Computed values

When a free-standing (-101) film of 8 cation layers cut from monoclinic (P21/c) ZrO2 (with 3 NH3 taken up on each face per 35 Å² cell) is calculated with r2SCAN+rVV10 (remark: not checked against measurements; some molecules are loosely bound and turn easily; sensitive to the arrangement of H), the absolute electrostatic potential energy difference between the vacuum regions on either side of the slab is 0.48 eV and the ionisation potential shift relative to the clean slab (measured from the bulk valence band maximum, averaged over the two faces) is -2.05 eV.
When a substrate-free HfO2 film with a thickness of 6 cation layers, cut parallel to the (100) plane of the polar Pca21 crystal (polar axis along c, 1 O replaced by NH on each surface per 25 Å² cell) is calculated with r2SCAN on r2SCAN+rVV10 geometries (remark: not checked against measurements; sensitive to the arrangement of H), the absolute electrostatic potential energy difference between the vacuum regions on either side of the slab is 0.00 eV.
We ran r2SCAN on r2SCAN+rVV10 geometries on a substrate-free Hf0.5Zr0.5O2 film with a thickness of 8 cation layers, cut parallel to the (110) plane of the polar Pca21 crystal (Ps along c, interleaved Hf and Zr atomic layers, double-sided HF adsorption, 1 per side per 37 Å² cell) (remark: not checked against measurements; sensitive to the arrangement of H) and found that its absolute electrostatic potential energy difference between the vacuum regions on either side of the slab is 0.00 eV.
We ran PBEsol on r2SCAN+rVV10 geometries on a free-standing brookite TiO2(001) slab with 6 cation layers (H2O adsorbed on both surfaces at 7 per 50 Å² each, indexed to lattice parameters 9.2, 5.4 and 5.1 Å) (remark: not checked against measurements; some molecules are loosely bound and turn easily; sensitive to the arrangement of H) and found that its absolute electrostatic potential energy difference between the vacuum regions on either side of the slab is 0.01 eV.